DFT results

When a vacuum-separated ZrO2 (111) slab containing 6 cation layers and constructed from the monoclinic structure (space group P21/c) (bare film, 1 Zr replaced by La with 1 H at interstitial sites per 49 Å², dopants one cation layer below the surface) is calculated with one-shot HSE06 on r²SCAN+rVV10 orbitals and geometries (remark: the same calculation in r2SCAN+rVV10 missed its lab check), the segregation energy, E(La at site) − E(La at slab centre) is -0.909 eV per La.